At the ωB97M-V//r²SCAN+rVV10 level, the reaction BuSH → SBu* + H* (by S-H scission, opening one of the surface's Si-N bonds; BuSH = butanethiol) on β-Si$_{3}$N$_{4}$(0001) functionalized with Si-H (6.0 nm⁻²) and NH (6.0 nm⁻²) (1.50 nm² cell) (remark: r2SCAN+rVV10 missed its lab check on barriers; a lower path may exist) shows an activation energy from the adsorbed state of 2.05 eV and an apparent barrier (transition state vs. separated reactants) of 1.42 eV.

According to LC-ωPBE-D3(BJ)/SMD//B3LYP-D4, the aqueous cleavage of the Si-O bond of Si(CH2SiH3)(OH)2-OSiH3 (a cluster model of a low-k film or a silane's monolayer) by HF with H3O⁺ (3 further explicit waters, etchant at 1 mol/L, its parts already together, associative path) (remark: this method missed its lab check) has a free energy of the adduct INT4 relative to the isolated reactants at 25 °C of 47.5 kJ/mol and a G(product complex) − G(separated reactants) at 25 °C of 14.6 kJ/mol.

According to r2SCAN meta-GGA, Ni at an interstitial site (Ni$_\text{i}$) in cubic diamond (carbon) (in the lowest form on its migration path) (remark: this method missed its lab check) has a P$_{min}$ (q = 0), lowest principal value of the elastic dipole tensor P$_{ij}$ (P > 0 for expansion) of 26.0 eV, an intermediate eigenvalue of the elastic dipole tensor in charge state 0 (positive for lattice expansion) of 53.6 eV and a maximum eigenvalue of the elastic dipole tensor P$_{ij}$ for q = 0 (positive = expansive) of 53.6 eV.

At the transition-state theory on r²SCAN+rVV10 level, HfCl4 adsorbed on a full inhibitor layer of benzenethiol (bound by PhSH + OH* → C6H5S* + H2O; 4.2 per nm²) on amorphous HfO2 with 6.7 OH per nm² (1.19 nm² cell, gas at 10 Pa) (remark: not checked against measurements; one patch of a glass that a learned potential made; with estimated vibrations) shows a log10(equilibrium coverage) of the molecularly adsorbed species at 250 °C, as a fraction of sites and with reactions neglected of -9.4.

At the RPBE ΔSCF on r²SCAN+rVV10 geometries level, a C atom (bonded to 3 H and N; one of 2 alike) of intact adsorbed SiH3(NMe2) on Ru(0001) with one hcp-bound O atom per four top-layer Ru atoms (2×2 periodicity) (coverage 0.99 per nm²) (remark: not checked against measurements; at best metastable, as a reacted form is lower) shows a core-level C 1s binding-energy shift (relative to C bonded to 3 H and N in gaseous SiH3(NMe2), after adding the adsorbate-free surface's work function) of -1.10 eV.

At the r2SCAN meta-GGA level, an O vacancy near the interface of amorphous HfO2 on amorphous InGaZn4O7 (2.7 Å into the amorphous InGaZn4O7 from interface 1, at a site bonded to 1 Ga + 3 Zn, Fermi level at the VBM of amorphous InGaZn4O7, against O2 molecules) (remark: one site in one model; not checked against measurements) shows a ΔH$_{f}$ (q = +1) of 2.80 eV and a ΔH$_{f}$ (q = 0) of 4.07 eV.

According to ωB97M-V//ωB97X-D3(BJ), the gas-phase dissociative electron attachment e⁻ + WO2H(OiPr) → WO2H + OiPr⁻ (remark: not checked against measurements) has a thermochemical threshold at 0 K of 3.39 eV.

According to harmonic transition-state theory on r²SCAN+rVV10//rev-vdW-DF2, the reaction Co(cyclo[CCHCHCHCH])* → Co* + cyclo[CCHCHCHCH]* on Co(0001) (remark: the same calculation in rev-vdW-DF2 missed its lab check on barriers; the saddle has no imaginary mode on a rigid slab; its magnetic state may differ from rev-vdW-DF2's) has a log10 of the forward rate constant in s⁻¹ at 200 °C of 5.5, a log10 of the forward rate constant in s⁻¹ at 300 °C of 6.8, a log10 of the forward rate constant in s⁻¹ at 400 °C of 7.7 and a log10 k$_{b}$ (s⁻¹ per site, unit coverages) at 300 °C of 11.9.

According to r2SCAN meta-GGA, an O atom (neighbours Zn at 1.91 Å (which has 4 O), Zn at 1.94 Å (4 O), Zn at 1.95 Å (3 O), Zn at 2.09 Å (4 O); 3.51 Å from the defect) at an O vacancy (charge +1; the missing O was bonded to 4 Zn; nearest metals Zn at 1.9 Å, Zn at 2.1 Å, Zn at 2.3 Å, Zn at 3.1 Å and In at 3.5 Å) in a-InGaZnO (In:Ga:Zn = 1:1:4) (remark: not checked against measurements; a learned potential made the glass; this form is never the stable one in HSE06) has a Fermi contact coupling A$_{iso}$ of ¹⁷O of -30.8 MHz, a ¹⁷O hyperfine coupling A$_{xx}$ (smallest-magnitude principal value) of -22.9 MHz, a ¹⁷O hyperfine coupling A$_{yy}$ (intermediate-magnitude principal value) of -22.9 MHz and an oxygen-17 principal hyperfine parameter A of largest magnitude of -46.6 MHz.

At the PBE0-D3(BJ)/SMD//B3LYP-D4 level, aqueous-phase Si–O bond rupture by HF$_{2}$⁻ in a strained SiO$_{2}$ model (SiF$_{2}$-O unit of the SiF$_{2}$O(SiH$_{2}$O)$_{2}$ ring) (3 further explicit waters, etchant at 1 mol/L, associative path) (remark: this method missed its lab check) shows a ΔG$_{RC}$ relative to isolated reactants (T = 25 °C) of 25.0 kJ/mol, a free energy of the Si–F bond-forming transition state TS1 relative to the isolated reactants at 25 °C of 30.6 kJ/mol, a Gibbs free energy of the first intermediate (adduct) relative to the separated reactants at 25 °C of 11.4 kJ/mol, a ΔG(TS2, Si–O formation + H transfer) vs. separated reactants at 25 °C of 25.2 kJ/mol, a Gibbs free energy change from the separated reactants to the second intermediate, an adduct, at 25 °C of 10.9 kJ/mol and a G$_{rel}$ of the 3rd TS (2 H transfers, T = 25 °C, separated reactants as reference) of 20.0 kJ/mol.

According to PBE0-D3(BJ)/SMD//B3LYP-D4, Si–H bond cleavage in the silicon cluster model SiH(SiH$_{3}$)$_{2}$-H by HF$_{2}$⁻ in aqueous solution (4 further explicit waters, etchant at 1 mol/L, associative path) (remark: this method missed its lab check; the change with temperature is unreliable) has a log10 of the pseudo-first-order Eyring rate constant per bond in s⁻¹ at 80 °C and 1 mol/L etchant of 0.0.

According to LAK on r²SCAN geometries, a Zn atom (bonded to 4 O; 2.78 Å from the defect) at an O vacancy holding two H (charge +2; as one H on metal and a hydroxyl; the missing O was bonded to 3 In and 1 Zn; nearest metals Zn at 2.1 Å, In at 2.1 Å, In at 2.2 Å, In at 2.7 Å and Zn at 2.8 Å) in amorphous In-Zn oxide (In:Zn = 1:3) (remark: such values missed their lab check; a learned potential made the glass) has a nuclear quadrupole coupling constant C_Q of ⁶⁷Zn of 25.4 MHz.

At the ωB97M(2)//PBE0-D3(BJ) level, the gas-phase reaction Rh(EtCp)(cod) + NH3 → Rh(NH2)(cod) + EtCpH (cod: 1,5-cyclooctadiene) (remark: not checked against measurements; the saddle lies below the separated products; the barrier from the reactants' complex may be much higher) shows a one-step barrier height in enthalpy at 298 K with respect to the free reactants of 164.0 kJ/mol.

At the HSE06 on r²SCAN+rVV10 geometries level, a proton forming a bond with one N atom in the 180° (10$\bar{1}$0) domain wall of wurtzite-structured AlN (the zigzag inversion boundary IDB*, charge +1, one defect per 93 Å² of wall, wall moving held flat) (remark: not checked against measurements; the defect partly reverses its neighbours; uncorrected for its images' field, which can attract the wall) shows a ΔE‡ of the domain-wall step through the defect, easier direction of 2.473 eV, an energy barrier for the DW to step through the point defect, hard direction of motion of 3.230 eV, an overall DW propagation barrier across the defect site (easier direction) of 3.642 eV and an overall energy barrier for the domain wall to pass the defect, harder direction of 3.667 eV.

At the ωB97M-V with measured sublimation enthalpies and rev-vdW-DF2's formation energy of the solid level, the reaction Pt(CH3)3Cp(g) + SiH4(g) → PtSi(s) + CpH(g) + 3/2 C2H4(g) + 3 H2(g) (remark: this method missed its lab check) shows a ΔH$_{r}$ at 298 K of -1.98 eV.

At the DFT (PBEsol) level, TiO$_{2}$:La,P (rutile, 1 La_Ti + 1 P_Ti in 8 f.u.) (lowest arrangement found, stress-free, space group P1, the ideal rutile cell's axes a ≤ b, single domain at 0 K and fixed strain) (remark: the same calculation in r2SCAN+rVV10 missed its lab check; the rutile cell is partly reconstructed; undoped rutile TiO2 comes out much too soft) shows a secant permittivity along c between ±1 MV/cm of 27.3, a ΔP$_{c}$ at 1 MV/cm (E ∥ c, stiffer sense) of 2.32 μC/cm², a capacitive energy density on charging to 1 MV/cm along +c or −c, whichever is dielectrically stiffer of 1.16 J/cm³, an electric polarisation induced by a 1 MV/cm field in the more polarisable sense of the c axis of 2.33 μC/cm² and an energy storage density at 1 MV/cm in the softer direction along the c axis of 1.16 J/cm³.

At the r2SCAN meta-GGA level, an O atom (bonded to 3 In and 1 Zn; 3.77 Å from the defect) at interstitial H (charge -1; as H on metal; nearest metals Zn at 1.8 Å, In at 1.9 Å, Zn at 2.5 Å, In at 2.7 Å and Ga at 3.3 Å) in amorphous In-Ga-Zn oxide (In:Ga:Zn = 3:1:2) (remark: not checked against measurements; a learned potential made the glass; usually not the lowest form at this charge; includes a lasting rearrangement of the glass; without the cell's charged background, about 0.2 eV higher per unit of positive charge; with the core hole its sign may differ) shows an initial-state O 1s binding energy relative to the average for oxygen in the defect-free film of 0.54 eV and an initial-state O 1s core-level binding energy shift relative to the same atom in the defect-free structure of 0.06 eV.

At the BEEF-vdW on rescaled rev-vdW-DF2 geometries level, substitutional Al at the Ni site 1.7 Å below the Ni/Si-terminated NiSi(111) surface (axes b < a < c) (remark: the same calculation in rev-vdW-DF2 missed its lab check on pure metals; metastable, as a structure with a displaced host atom lies lower) shows an Al-on-Ni substitutional formation energy E$_{form}$ with chemical potentials from the elemental solids (Ni ferromagnetic) of 1.43 eV and a ΔE$_{seg}$ (this site minus the equivalent site at 4.0 Å depth) of -0.35 eV.

At the r2SCAN meta-GGA level, an O atom (bonded to 3 Ga at 1.88 to 1.95 Å) (the higher in coupling of 2 such) in amorphous indium gallium oxide with an atomic In:Ga ratio of 1:5 (defect-free, quenched sample 2) (remark: such values missed their lab check; a learned potential made the glass) shows an oxygen-17 quadrupolar coupling C_Q of 4.63 MHz and a η (EFG) of 0.13.

According to r²SCAN+rVV10 + transition-state theory with a kT/h prefactor, a regular Al-O bond near the interface of Al2O3 on Ga-terminated GaAs(001) (1.2 Å into the amorphous Al2O3 from interface 1, the upper cation-terminated (001) face of GaAs against Al2O3, total charge 0, reaction: Al-O + HF → Al-F + H-O) (remark: one path at one site in one model; the bonds that change differ from those named; may include a change elsewhere in the stack; not checked against measurements) has a log10(k$_{reverse}$ [s⁻¹]) at 125 °C, incl. ZPE of -6.2 and a log10(k$_{reverse}$ [s⁻¹]) at 400 °C, incl. ZPE of 1.8.

According to HSE06 hybrid DFT, ThCr2Si2-type Co$_{2}$ScSi$_{2}$ (remark: not checked against measurements; this method has a lower state, which isn't used) has a ρλ along the a axis at constant λ of 19.8 ×10⁻¹⁶ Ω m², a ρ₀λ product along c (constant mean free path approximation) of 9.95 ×10⁻¹⁶ Ω m² and a (ρ₀λ)_avg, average over transport directions, constant mean free path of 14.9 ×10⁻¹⁶ Ω m².

At the RPBE//rev-vdW-DF2 level, Al(CH3)2F adsorbed on W(110) (remark: the same calculation in rev-vdW-DF2 missed its lab check on binding energies; a bond is so stretched that an adsorbate may be little more than its pieces; some starts fell apart, so it may be short-lived) shows a Gibbs adsorption energy within the harmonic approximation at 200 °C and 10 Pa of 0.60 eV, a Gibbs adsorption energy within the harmonic approximation at 300 °C and 10 Pa of 0.90 eV and a Gibbs adsorption energy within the harmonic approximation at 400 °C and 10 Pa of 1.19 eV.

At the HSE06 hybrid DFT level, an O vacancy near the interface of monoclinic HfO2(001) on amorphous SiO2 (0.6 Å into the amorphous SiO2 from interface 1, at a site bonded to 1 Hf + 1 Si) (remark: one site in one model; a metastable level; this method missed its lab check) shows a vertical level above the valence band of monoclinic HfO$_{2}$, charge +1 to +2 of 3.60 eV, a Franck-Condon shift in the final state of the +1 → +2 charge transition of 1.27 eV and a configuration coordinate displacement ΔQ for the +2/+1 transition of 3.6 amu^½ Å.

At the PBE0-D3(BJ)//ωB97X-D3(BJ) level, the gas-phase dissociation WPhCl5 → WPhCl4 + Cl (remark: not checked against measurements) shows a bond cleavage energy at 0 K of 1.86 eV.

According to r²SCAN-D4//PBE0-D3(BJ), the gas-phase reaction SiH2(NMe2)2 + HF → SiH2F(NMe2) + HNMe2 (remark: not checked against measurements; the barrier from the reactants' complex may be much higher) has a one-step barrier height in enthalpy at 298 K with respect to the free reactants of -8.0 kJ/mol.

According to r²SCAN+rVV10, a free-standing (0001) film of 5 cation layers cut from layered hexagonal (P63/mmc) ZnO (indexed on a 3.4 × 3.4 × 4.4 Å cell, bare) (remark: not checked against measurements) has an ECoN in cation layer 1 from the surface (mean of both sides) of 3.75, an ECoN in cation layer 2 from the surface (mean of both sides) of 4.4 and an ECoN in cation layer 3 from the surface (mean of both sides) of 4.5.

According to PBE0-D3(BJ), the gas-phase reaction Fe(dmae)2 → Fe(dmae) + dmae (dmae: 2-dimethylaminoethoxo) (remark: a ground state's spin is unsure) has a reactant Fe-O distance to the leaving group of 1.874 Å, a reactant Fe-N distance to the leaving group of 2.225 Å, a total Mayer-Wiberg bond order to the leaving ligand of 0.68, a Bader charge of the leaving ligand in the reactant of -0.66 e and an electronic bond dissociation energy without fragment relaxation of 474 kJ/mol.

At the LAK on r²SCAN geometries level, a Ga atom (bonded to 4 O at 1.80 to 1.93 Å) in a-InGaZnO (In:Ga:Zn = 2:2:1) (defect-free, quenched sample 1) (remark: such values missed their lab check; a learned potential made the glass) shows a nuclear quadrupole coupling constant C_Q of ⁷¹Ga of 23.8 MHz.

At the PBEsol on r²SCAN+rVV10 geometries level, an anatase TiO$_{2}$ supercell of 8 formula units with 1 Ga and 1 P substituting for Ti (lowest arrangement found, stress-free, space group P1, the ideal anatase cell's axes a ≤ b) (remark: this method missed its lab check) shows an ε$_{∞}$,aa of 5.98, a bb component of the electronic dielectric tensor of 5.53 and a clamped-ion dielectric constant in the c direction of 4.78.

At the HSE06-D3//r²SCAN+rVV10 level, tricarbonyl(2,3-dimethylbutadiene)ruthenium adsorbed on hydroxylated monoclinic ZrO2(-111), with 4.5 bridging OH per nm² (coverage 0.75 per nm², intact) (remark: not checked against measurements) shows an adsorption energy, negative when adsorption is favourable of -1.12 eV.

At the HISS level, a Ga dangling bond (backed by three N) near the interface of SiO2 on the polar faces of GaN (0.7 Å into the GaN from interface 1, the Ga face, (0001), of GaN against SiO2, total charge 0, reaction: Ga-H + H2O → Ga-OH + H2) (remark: one path at one site in one model; an end point may not be fully relaxed; more than one step, with one saddle converged; the path dips below its end; not checked against measurements) shows a reverse energy barrier of 0.53 eV.

At the RPBE level, titanium disilicide (Fddd) (C54 structure, axes b < a < c, in tension along [110], other stresses relaxed) shows a true stress at 15% tensile strain of 21.3 GPa, a true stress at 15.8% tensile strain of 21.4 GPa, a true stress at 16.2% tensile strain of 21.3 GPa, a true stress at 16.9% tensile strain of 20.9 GPa and a true stress at 17.5% tensile strain of 20.2 GPa.